α-ZrNCl (Pmmn); r2SCAN+D3(BJ); a 3.535 Å; unit-cell edge length b 4.120 Å; unit cell dimension c 8.065 Å; mass density 3.978 g/cm³; mean nearest-neighbour distance 2.297 Å
KClF2 (R-3m); DFT-PBEsol; a 4.322 Å; unit cell dimension c 17.03 Å; mass density 2.035 g/cm³; mean nearest-neighbour distance 2.071 Å; mean interatomic distance between chlorine and its 2 nearest neighbouring atoms 1.869 Å